Relaxed structures from a DFT study of Mn at the coincidence interface of Ru(0001) with TiN(001)

They can include metastable forms and reference structures, such as a clean host or a free molecule. Learned potentials proposed many of the starting structures, and made any amorphous part.

A periodic cell (MnN44Ru95Ti44, net moment 2.9 μB), relaxed in r2SCAN with the first 38 atoms held:
184
Lattice="-2.7043 9.368 0 -10.8172 0 0 -0.429 -0.5017 21.4518" pbc="T T T"
Ti -2.168 0.465 18.149
N -4.201 0.799 18.135
Ti -6.295 1.341 18.107
N -8.354 1.766 18.148
Ti -3.885 2.95 18.144
N -5.932 3.42 18.097
Ti -7.97 3.885 18.119
Ti -5.561 5.494 18.135
N -7.658 6.037 18.132
Ti -9.691 6.379 18.146
N -5.207 7.596 18.126
Ti -7.274 8.098 18.121
N -9.36 8.602 18.129
N -10.891 -0.011 18.208
Ti -10.409 2.086 18.245
N -1.807 2.53 18.185
N -10.05 4.297 18.181
Ti -12.274 4.745 18.24
N -3.506 5.061 18.154
N -11.797 6.827 18.204
Ti -3.165 7.312 18.187
Ti -11.395 8.887 18.195
Ru -6.598 -0.209 20.249
Ru -7.976 2.171 20.239
Ru -5.228 7.061 20.241
Ru -3.906 0.036 20.282
Ru -2.406 2.287 20.295
Ru -9.383 4.516 20.277
Ru -3.836 4.66 20.254
Ru -7.951 6.779 20.281
Ru -1.024 -0.087 20.388
Ru -5.298 2.245 20.419
Ru -6.622 4.506 20.42
Ru -10.725 6.883 20.445
Ru -9.309 -0.116 20.604
Ru -13.286 6.917 20.571
Ru -10.657 2.24 20.667
Ru -11.979 4.565 20.661
Ru -4.792 1.172 0.985
Ru -2.079 1.173 1.02
Ru -6.155 3.498 1.04
Ru -3.438 3.527 1.036
Ru -7.498 5.829 1.014
Ru -4.793 5.887 1.011
Ru -8.832 8.171 0.999
Ru -6.148 8.227 0.955
Ru -7.464 1.164 1.064
Ru -8.821 3.527 1.119
Ru -10.174 5.874 1.145
Ru -3.457 8.203 1.059
Ru -10.215 1.18 1.204
Ru -11.586 3.512 1.204
Ru -2.118 5.859 1.151
Ru -11.552 8.213 1.186
Ru -6.127 0.385 3.163
Ru -3.437 0.388 3.166
Ru -0.756 0.383 3.235
Ru -7.485 2.726 3.183
Ru -4.782 2.729 3.176
Ru -2.113 2.715 3.214
Ru -8.838 5.08 3.2
Ru -6.128 5.08 3.18
Ru -3.459 5.068 3.192
Ru -10.192 7.428 3.215
Ru -7.478 7.421 3.161
Ru -4.801 7.421 3.17
Ru -8.844 0.401 3.252
Ru -10.198 2.743 3.26
Ru -11.556 5.088 3.257
Ru -12.921 7.425 3.253
Ru -7.498 1.169 5.331
Ru -4.771 1.171 5.293
Ru -8.846 3.524 5.343
Ru -6.136 3.505 5.29
Ru -7.497 5.848 5.294
Ru -4.757 5.88 5.343
Ru -8.849 8.193 5.297
Ru -6.115 8.213 5.317
Ru -10.215 1.168 5.388
Ru -2.072 1.169 5.373
Ru -11.566 3.514 5.381
Ru -3.417 3.53 5.355
Ru -10.195 5.871 5.353
Ru -2.095 5.865 5.371
Ru -11.565 8.207 5.388
Ru -3.437 8.208 5.386
Ru -6.101 5.084 7.35
Ru -7.474 7.418 7.342
Ru -6.142 0.379 7.366
Ru -7.516 2.726 7.403
Ru -4.761 2.733 7.399
Ru -8.879 5.066 7.442
Ru -3.417 0.387 7.492
Ru -2.089 2.705 7.538
Ru -10.184 2.762 7.49
Ru -11.531 5.095 7.49
Ru -3.433 5.063 7.522
Ru -10.229 7.425 7.491
Ru -4.792 7.422 7.529
Ru -8.862 0.424 7.552
Ru -0.726 0.373 7.605
Ru -12.903 7.42 7.569
Ru -6.142 3.531 9.339
Ru -7.461 5.863 9.33
Ru -4.836 1.168 9.425
Ru -8.813 8.197 9.402
Mn -11.548 3.554 9.514
Ru -7.411 1.223 9.554
Ru -2.007 5.823 9.587
Ru -6.285 8.19 9.617
Ru -10.184 1.34 9.712
Ru -8.695 3.588 9.729
Ru -4.889 5.803 9.711
Ru -3.392 8.052 9.735
Ru -2.095 1.016 9.761
Ru -3.502 3.436 9.752
Ru -10.117 5.959 9.759
Ru -11.531 8.305 9.753
Ti -4.15 0.805 11.819
N -6.336 1.287 11.803
Ti -5.859 3.372 11.776
N -8.075 3.817 11.822
N -5.502 5.58 11.821
Ti -7.728 6.02 11.758
N -7.239 8.124 11.798
Ti -9.44 8.6 11.808
Ti -10.862 0.028 11.874
N -2.109 0.517 11.878
Ti -8.442 1.737 11.853
N -10.489 2.104 11.853
Ti -1.753 2.617 11.92
N -3.809 3.046 11.851
Ti -10.164 4.222 11.918
N -12.187 4.672 11.899
Ti -3.423 5.152 11.856
N -9.774 6.346 11.852
Ti -11.828 6.765 11.891
N -3.113 7.319 11.867
Ti -5.145 7.64 11.855
N -11.478 8.88 11.869
N -4.215 0.867 13.916
Ti -6.308 1.303 13.927
N -8.393 1.712 13.943
Ti -3.843 2.996 13.944
N -5.937 3.422 13.894
Ti -8.01 3.868 13.913
Ti -5.563 5.528 13.911
N -7.649 5.972 13.897
Ti -9.737 6.394 13.948
N -5.193 7.68 13.941
Ti -7.286 8.088 13.921
N -9.371 8.525 13.917
N -10.846 0.014 13.967
Ti -2.122 0.457 13.962
Ti -10.479 2.111 13.989
N -1.753 2.569 13.982
N -10.108 4.262 13.977
Ti -12.204 4.709 13.999
N -3.469 5.131 13.956
N -11.832 6.819 13.968
Ti -3.102 7.287 13.979
Ti -11.468 8.915 13.964
Ti -4.21 0.826 16.021
N -6.299 1.295 16.033
N -3.844 2.982 16.049
Ti -5.929 3.414 16.008
N -8.018 3.853 16.033
N -5.565 5.541 16.033
Ti -7.648 6.006 16.018
Ti -5.192 7.643 16.045
N -7.285 8.101 16.032
Ti -9.371 8.567 16.033
Ti -10.844 0.025 16.079
N -2.12 0.431 16.064
Ti -8.392 1.725 16.053
N -10.48 2.141 16.109
Ti -1.746 2.59 16.087
Ti -10.115 4.245 16.085
N -12.194 4.692 16.118
Ti -3.475 5.118 16.063
N -9.74 6.403 16.058
Ti -11.827 6.806 16.077
N -3.099 7.246 16.088
N -11.465 8.957 16.084

A periodic cell (MnN44Ru95Ti44, net moment 2.4 μB), relaxed in r2SCAN with the first 38 atoms held:
184
Lattice="-2.7043 9.368 0 -10.8172 0 0 -0.429 -0.5017 21.4518" pbc="T T T"
Ti -2.168 0.465 18.149
N -4.201 0.799 18.135
Ti -6.295 1.341 18.107
N -8.354 1.766 18.148
Ti -3.885 2.95 18.144
N -5.932 3.42 18.097
Ti -7.97 3.885 18.119
Ti -5.561 5.494 18.135
N -7.658 6.037 18.132
Ti -9.691 6.379 18.146
N -5.207 7.596 18.126
Ti -7.274 8.098 18.121
N -9.36 8.602 18.129
N -10.891 -0.011 18.208
Ti -10.409 2.086 18.245
N -1.807 2.53 18.185
N -10.05 4.297 18.181
Ti -12.274 4.745 18.24
N -3.506 5.061 18.154
N -11.797 6.827 18.204
Ti -3.165 7.312 18.187
Ti -11.395 8.887 18.195
Ru -6.598 -0.209 20.249
Ru -7.976 2.171 20.239
Ru -5.228 7.061 20.241
Ru -3.906 0.036 20.282
Ru -2.406 2.287 20.295
Ru -9.383 4.516 20.277
Ru -3.836 4.66 20.254
Ru -7.951 6.779 20.281
Ru -1.024 -0.087 20.388
Ru -5.298 2.245 20.419
Ru -6.622 4.506 20.42
Ru -10.725 6.883 20.445
Ru -9.309 -0.116 20.604
Ru -13.286 6.917 20.571
Ru -10.657 2.24 20.667
Ru -11.979 4.565 20.661
Ru -4.792 1.173 0.985
Ru -2.08 1.174 1.024
Ru -6.155 3.498 1.039
Ru -3.439 3.527 1.037
Ru -7.498 5.831 1.01
Ru -4.793 5.889 1.009
Ru -8.833 8.173 0.999
Ru -6.149 8.229 0.955
Ru -7.465 1.167 1.064
Ru -8.823 3.53 1.12
Ru -10.176 5.875 1.146
Ru -2.118 5.86 1.147
Ru -3.459 8.205 1.057
Ru -10.215 1.183 1.203
Ru -11.587 3.513 1.199
Ru -11.553 8.216 1.189
Ru -6.128 0.388 3.166
Ru -3.437 0.391 3.169
Ru -0.756 0.384 3.234
Ru -7.487 2.731 3.182
Ru -4.784 2.731 3.178
Ru -2.112 2.717 3.211
Ru -8.839 5.082 3.195
Ru -6.128 5.082 3.178
Ru -3.461 5.07 3.187
Ru -10.194 7.429 3.216
Ru -7.478 7.424 3.158
Ru -4.803 7.424 3.167
Ru -8.844 0.406 3.254
Ru -10.199 2.748 3.263
Ru -11.555 5.091 3.259
Ru -12.922 7.425 3.253
Ru -7.493 1.176 5.326
Ru -4.772 1.173 5.298
Ru -8.854 3.521 5.35
Ru -6.137 3.512 5.29
Ru -7.494 5.855 5.284
Ru -4.763 5.884 5.338
Ru -8.847 8.202 5.296
Ru -6.116 8.218 5.314
Ru -10.217 1.179 5.383
Ru -2.071 1.176 5.383
Ru -11.564 3.52 5.373
Ru -3.415 3.531 5.358
Ru -10.205 5.871 5.357
Ru -2.092 5.865 5.367
Ru -11.565 8.214 5.388
Ru -3.44 8.214 5.38
Ru -6.108 5.087 7.349
Ru -7.474 7.421 7.34
Ru -6.145 0.386 7.369
Ru -7.519 2.733 7.397
Ru -4.755 2.741 7.398
Ru -8.874 5.073 7.425
Ru -8.853 0.427 7.544
Ru -3.417 0.399 7.492
Ru -2.083 2.714 7.534
Ru -10.194 2.773 7.531
Ru -11.536 5.111 7.513
Ru -3.443 5.073 7.506
Ru -12.892 7.429 7.546
Ru -10.225 7.438 7.462
Ru -4.798 7.426 7.523
Ru -0.722 0.372 7.605
Ru -6.146 3.529 9.338
Ru -7.476 5.865 9.328
Ru -4.835 1.183 9.43
Ru -8.816 8.218 9.412
Ru -7.374 1.255 9.566
Ru -11.502 3.597 9.575
Ru -2.036 5.838 9.581
Ru -6.28 8.188 9.612
Ru -10.208 1.334 9.728
Ru -3.463 3.455 9.75
Ru -8.753 3.6 9.736
Ru -4.902 5.807 9.712
Ru -3.389 8.068 9.718
Ru -2.076 1.035 9.763
Ru -10.17 5.956 9.769
Mn -11.548 8.39 9.752
Ti -7.723 6.026 11.747
Ti -4.146 0.796 11.818
N -6.336 1.279 11.791
Ti -8.448 1.707 11.844
N -3.809 3.047 11.848
Ti -5.857 3.368 11.764
N -8.085 3.808 11.82
N -5.51 5.575 11.817
N -7.235 8.118 11.796
Ti -9.428 8.582 11.809
Ti -10.867 0.01 11.894
N -2.109 0.512 11.878
N -10.475 2.067 11.869
Ti -1.755 2.618 11.868
Ti -10.168 4.23 11.883
N -12.203 4.689 11.923
Ti -3.428 5.156 11.864
N -9.783 6.343 11.855
Ti -11.848 6.764 11.933
N -3.112 7.31 11.866
Ti -5.141 7.641 11.856
N -11.473 8.853 11.88
N -4.215 0.864 13.913
Ti -6.304 1.306 13.92
N -8.392 1.705 13.943
Ti -3.837 2.993 13.941
N -5.939 3.417 13.889
Ti -8.019 3.859 13.901
Ti -5.57 5.519 13.91
N -7.651 5.967 13.895
Ti -9.736 6.382 13.947
N -5.194 7.676 13.941
Ti -7.285 8.085 13.924
N -9.369 8.52 13.919
N -10.847 0.008 13.975
Ti -2.123 0.467 13.963
Ti -10.483 2.107 13.986
N -1.749 2.568 13.973
N -10.112 4.255 13.972
Ti -12.203 4.691 14.001
N -3.472 5.127 13.961
N -11.833 6.811 13.981
Ti -3.106 7.281 13.989
Ti -11.464 8.917 13.975
Ti -4.21 0.827 16.019
N -6.299 1.292 16.029
N -3.845 2.98 16.047
Ti -5.931 3.413 16.007
N -8.02 3.85 16.029
N -5.566 5.539 16.032
Ti -7.648 6.001 16.018
Ti -5.194 7.642 16.044
N -7.284 8.099 16.032
Ti -9.37 8.564 16.034
Ti -10.845 0.024 16.079
N -2.121 0.431 16.064
Ti -8.391 1.721 16.054
N -10.481 2.14 16.107
Ti -1.748 2.586 16.097
Ti -10.113 4.241 16.094
N -12.194 4.687 16.117
Ti -3.479 5.113 16.065
N -9.739 6.4 16.058
Ti -11.825 6.807 16.075
N -3.101 7.243 16.091
N -11.465 8.955 16.093

A periodic cell (MnN44Ru95Ti44, net moment 2.8 μB), relaxed in r2SCAN with the first 38 atoms held:
184
Lattice="-2.7043 9.368 0 -10.8172 0 0 -0.429 -0.5017 21.4518" pbc="T T T"
Ti -2.168 0.465 18.149
N -4.201 0.799 18.135
Ti -6.295 1.341 18.107
N -8.354 1.766 18.148
Ti -3.885 2.95 18.144
N -5.932 3.42 18.097
Ti -7.97 3.885 18.119
Ti -5.561 5.494 18.135
N -7.658 6.037 18.132
Ti -9.691 6.379 18.146
N -5.207 7.596 18.126
Ti -7.274 8.098 18.121
N -9.36 8.602 18.129
N -10.891 -0.011 18.208
Ti -10.409 2.086 18.245
N -1.807 2.53 18.185
N -10.05 4.297 18.181
Ti -12.274 4.745 18.24
N -3.506 5.061 18.154
N -11.797 6.827 18.204
Ti -3.165 7.312 18.187
Ti -11.395 8.887 18.195
Ru -6.598 -0.209 20.249
Ru -7.976 2.171 20.239
Ru -5.228 7.061 20.241
Ru -3.906 0.036 20.282
Ru -2.406 2.287 20.295
Ru -9.383 4.516 20.277
Ru -3.836 4.66 20.254
Ru -7.951 6.779 20.281
Ru -1.024 -0.087 20.388
Ru -5.298 2.245 20.419
Ru -6.622 4.506 20.42
Ru -10.725 6.883 20.445
Ru -9.309 -0.116 20.604
Ru -13.286 6.917 20.571
Ru -10.657 2.24 20.667
Ru -11.979 4.565 20.661
Ru -4.79 1.172 0.986
Ru -2.078 1.173 1.022
Ru -6.153 3.496 1.039
Ru -3.436 3.525 1.036
Ru -7.495 5.83 1.012
Ru -4.791 5.886 1.01
Ru -8.83 8.169 0.995
Ru -6.147 8.226 0.952
Ru -7.462 1.164 1.065
Ru -8.818 3.528 1.117
Ru -10.173 5.872 1.148
Ru -2.115 5.86 1.149
Ru -3.456 8.202 1.054
Ru -10.212 1.181 1.205
Ru -11.584 3.511 1.198
Ru -11.549 8.212 1.183
Ru -8.839 0.4 3.249
Ru -6.122 0.383 3.16
Ru -3.432 0.386 3.162
Ru -0.752 0.379 3.231
Ru -7.482 2.726 3.184
Ru -4.779 2.728 3.179
Ru -2.107 2.713 3.208
Ru -8.834 5.079 3.195
Ru -6.123 5.078 3.178
Ru -3.455 5.067 3.188
Ru -10.188 7.424 3.215
Ru -7.475 7.42 3.159
Ru -4.798 7.419 3.167
Ru -10.193 2.744 3.262
Ru -11.55 5.089 3.255
Ru -12.916 7.423 3.253
Ru -7.488 1.174 5.329
Ru -4.763 1.167 5.291
Ru -8.837 3.518 5.341
Ru -6.133 3.501 5.295
Ru -7.489 5.849 5.286
Ru -4.754 5.878 5.337
Ru -8.84 8.19 5.296
Ru -6.113 8.206 5.313
Ru -10.206 1.169 5.388
Ru -2.066 1.175 5.371
Ru -11.562 3.514 5.364
Ru -3.405 3.526 5.357
Ru -10.196 5.867 5.365
Ru -2.085 5.865 5.371
Ru -11.557 8.201 5.382
Ru -3.431 8.197 5.373
Ru -6.094 5.081 7.346
Ru -6.128 0.382 7.363
Ru -7.516 2.721 7.413
Ru -4.742 2.733 7.391
Ru -8.864 5.063 7.431
Ru -7.471 7.406 7.352
Ru -8.837 0.416 7.504
Ru -3.409 0.384 7.473
Ru -2.072 2.702 7.54
Ru -10.181 2.762 7.511
Ru -11.531 5.101 7.499
Ru -3.428 5.068 7.509
Ru -10.218 7.43 7.488
Ru -4.786 7.415 7.528
Ru -0.721 0.363 7.565
Ru -12.891 7.424 7.575
Ru -6.124 3.526 9.333
Ru -7.454 5.832 9.338
Ru -4.804 1.174 9.415
Ru -8.81 8.222 9.403
Ru -7.349 1.221 9.587
Mn -10.183 1.302 9.6
Ru -11.509 3.579 9.568
Ru -1.994 5.842 9.588
Ru -6.268 8.169 9.605
Ru -8.713 3.609 9.735
Ru -4.895 5.813 9.71
Ru -3.41 8.04 9.73
Ru -2.067 1.042 9.765
Ru -3.447 3.43 9.753
Ru -10.15 5.921 9.765
Ru -11.532 8.341 9.757
Ti -4.152 0.8 11.813
N -6.351 1.284 11.798
N -3.812 3.051 11.85
Ti -5.872 3.368 11.758
N -8.083 3.812 11.823
N -5.51 5.582 11.818
Ti -7.736 6.043 11.764
N -7.25 8.123 11.795
Ti -9.453 8.599 11.806
Ti -10.866 0.029 11.927
N -2.114 0.514 11.874
Ti -8.454 1.721 11.889
N -10.473 2.071 11.932
Ti -1.742 2.612 11.862
Ti -10.166 4.202 11.877
N -12.204 4.696 11.911
Ti -3.429 5.155 11.861
N -9.785 6.346 11.854
Ti -11.842 6.781 11.892
N -3.119 7.319 11.873
Ti -5.148 7.646 11.856
N -11.496 8.897 11.871
N -4.219 0.868 13.912
Ti -6.302 1.309 13.925
Ti -3.839 2.997 13.938
N -5.941 3.422 13.89
Ti -8.018 3.873 13.909
Ti -5.569 5.523 13.906
N -7.655 5.972 13.896
Ti -9.748 6.384 13.947
N -5.198 7.681 13.941
Ti -7.293 8.089 13.924
N -9.376 8.526 13.918
N -10.854 0.009 13.983
Ti -2.132 0.468 13.965
N -8.393 1.712 13.957
Ti -10.49 2.118 14.004
N -1.754 2.572 13.976
N -10.115 4.262 13.974
Ti -12.205 4.702 13.995
N -3.473 5.131 13.957
N -11.836 6.819 13.97
Ti -3.109 7.278 13.984
Ti -11.466 8.915 13.974
Ti -4.212 0.827 16.02
N -6.3 1.294 16.032
N -3.846 2.982 16.046
Ti -5.93 3.418 16.01
N -8.021 3.853 16.032
N -5.567 5.541 16.032
Ti -7.65 6.006 16.016
Ti -5.195 7.642 16.044
N -7.287 8.101 16.032
Ti -9.373 8.564 16.035
Ti -10.848 0.023 16.079
N -2.124 0.432 16.064
Ti -8.391 1.725 16.055
N -10.483 2.142 16.122
Ti -1.748 2.591 16.1
Ti -10.117 4.246 16.098
N -12.195 4.691 16.114
Ti -3.48 5.115 16.065
N -9.742 6.402 16.057
Ti -11.828 6.807 16.079
N -3.102 7.244 16.091
N -11.467 8.956 16.088

A periodic cell (MnN44Ru95Ti44, net moment 2.9 μB), relaxed in r2SCAN with the first 38 atoms held:
184
Lattice="-2.7043 9.368 0 -10.8172 0 0 -0.429 -0.5017 21.4518" pbc="T T T"
Ti -2.168 0.465 18.149
N -4.201 0.799 18.135
Ti -6.295 1.341 18.107
N -8.354 1.766 18.148
Ti -3.885 2.95 18.144
N -5.932 3.42 18.097
Ti -7.97 3.885 18.119
Ti -5.561 5.494 18.135
N -7.658 6.037 18.132
Ti -9.691 6.379 18.146
N -5.207 7.596 18.126
Ti -7.274 8.098 18.121
N -9.36 8.602 18.129
N -10.891 -0.011 18.208
Ti -10.409 2.086 18.245
N -1.807 2.53 18.185
N -10.05 4.297 18.181
Ti -12.274 4.745 18.24
N -3.506 5.061 18.154
N -11.797 6.827 18.204
Ti -3.165 7.312 18.187
Ti -11.395 8.887 18.195
Ru -6.598 -0.209 20.249
Ru -7.976 2.171 20.239
Ru -5.228 7.061 20.241
Ru -3.906 0.036 20.282
Ru -2.406 2.287 20.295
Ru -9.383 4.516 20.277
Ru -3.836 4.66 20.254
Ru -7.951 6.779 20.281
Ru -1.024 -0.087 20.388
Ru -5.298 2.245 20.419
Ru -6.622 4.506 20.42
Ru -10.725 6.883 20.445
Ru -9.309 -0.116 20.604
Ru -13.286 6.917 20.571
Ru -10.657 2.24 20.667
Ru -11.979 4.565 20.661
Ru -4.795 1.174 0.985
Ru -2.087 1.176 1.023
Ru -6.158 3.499 1.038
Ru -3.443 3.529 1.038
Ru -7.502 5.832 1.01
Ru -4.798 5.89 1.009
Ru -8.836 8.174 0.998
Ru -6.154 8.231 0.95
Ru -7.469 1.168 1.066
Ru -8.826 3.531 1.12
Ru -10.18 5.875 1.146
Ru -2.124 5.861 1.145
Ru -3.461 8.204 1.062
Ru -10.219 1.184 1.2
Ru -11.592 3.513 1.195
Ru -11.556 8.215 1.181
Ru -6.135 0.392 3.164
Ru -3.444 0.395 3.169
Ru -0.767 0.39 3.228
Ru -7.495 2.732 3.183
Ru -4.791 2.736 3.179
Ru -2.122 2.723 3.206
Ru -8.845 5.085 3.194
Ru -6.137 5.085 3.176
Ru -3.469 5.075 3.19
Ru -12.93 7.429 3.248
Ru -10.199 7.432 3.211
Ru -7.487 7.428 3.157
Ru -4.813 7.428 3.169
Ru -8.851 0.408 3.25
Ru -10.205 2.752 3.257
Ru -11.562 5.092 3.252
Ru -7.514 1.179 5.333
Ru -4.778 1.181 5.298
Ru -8.865 3.526 5.348
Ru -6.146 3.515 5.29
Ru -7.507 5.863 5.285
Ru -4.774 5.883 5.333
Ru -8.859 8.201 5.295
Ru -6.136 8.224 5.312
Ru -10.215 1.185 5.373
Ru -2.091 1.182 5.382
Ru -11.576 3.522 5.366
Ru -3.428 3.534 5.363
Ru -10.217 5.877 5.358
Ru -2.108 5.866 5.36
Ru -11.572 8.223 5.368
Ru -3.453 8.215 5.383
Ru -6.123 5.093 7.346
Ru -7.497 7.429 7.35
Ru -6.156 0.397 7.359
Ru -7.53 2.737 7.396
Ru -4.773 2.744 7.41
Ru -8.889 5.077 7.421
Ru -3.43 0.399 7.509
Ru -0.742 0.396 7.539
Ru -2.098 2.718 7.539
Ru -10.209 2.78 7.539
Ru -11.553 5.11 7.496
Ru -3.457 5.082 7.517
Ru -12.914 7.438 7.518
Ru -10.251 7.439 7.472
Ru -4.817 7.426 7.508
Ru -8.879 0.437 7.554
Ru -6.164 3.551 9.344
Ru -7.488 5.862 9.329
Ru -4.854 1.176 9.444
Ru -8.858 8.227 9.385
Ru -7.421 1.237 9.542
Ru -11.516 3.615 9.581
Ru -2.043 5.864 9.564
Mn -3.442 8.069 9.598
Ru -6.334 8.183 9.637
Ru -10.183 1.35 9.729
Ru -8.763 3.589 9.731
Ru -4.909 5.793 9.726
Ru -2.078 0.992 9.776
Ru -3.479 3.445 9.755
Ru -10.187 5.946 9.766
Ru -11.533 8.321 9.751
Ti -7.694 6.036 11.747
Ti -4.134 0.794 11.821
N -6.315 1.282 11.8
Ti -8.433 1.727 11.849
Ti -5.838 3.36 11.769
N -8.075 3.807 11.819
N -5.5 5.575 11.824
N -7.222 8.115 11.803
Ti -9.431 8.589 11.808
Ti -10.836 -0.018 11.928
N -2.084 0.486 11.877
N -10.463 2.06 11.873
Ti -1.74 2.599 11.863
N -3.793 3.043 11.851
Ti -10.155 4.233 11.883
N -12.188 4.676 11.918
Ti -3.415 5.166 11.859
N -9.768 6.341 11.853
Ti -11.85 6.771 11.885
N -3.105 7.307 11.927
Ti -5.124 7.653 11.89
N -11.465 8.873 11.867
N -4.204 0.861 13.916
Ti -6.296 1.303 13.925
N -8.382 1.706 13.944
Ti -3.824 2.992 13.941
N -5.929 3.417 13.891
Ti -8.01 3.865 13.904
Ti -5.56 5.514 13.911
N -7.644 5.966 13.897
Ti -9.734 6.382 13.944
Ti -7.283 8.083 13.927
N -9.362 8.519 13.917
N -10.834 0.008 13.982
Ti -2.112 0.465 13.963
Ti -10.472 2.108 13.983
N -1.739 2.563 13.97
N -10.104 4.255 13.971
Ti -12.192 4.688 13.997
N -3.461 5.122 13.963
N -11.822 6.81 13.974
Ti -3.093 7.268 14.004
N -5.187 7.674 13.953
Ti -11.448 8.911 13.973
Ti -4.205 0.826 16.021
N -6.294 1.292 16.032
N -3.839 2.979 16.047
Ti -5.925 3.411 16.008
N -8.015 3.851 16.031
N -5.562 5.538 16.034
Ti -7.644 5.999 16.02
Ti -5.19 7.643 16.045
N -7.282 8.098 16.034
Ti -9.366 8.562 16.033
Ti -10.838 0.021 16.08
N -2.116 0.43 16.065
Ti -8.385 1.726 16.055
N -10.475 2.14 16.106
Ti -1.742 2.585 16.097
Ti -10.109 4.245 16.094
N -12.189 4.687 16.115
Ti -3.474 5.113 16.069
N -9.735 6.399 16.056
Ti -11.823 6.802 16.084
N -3.093 7.241 16.105
N -11.46 8.955 16.086
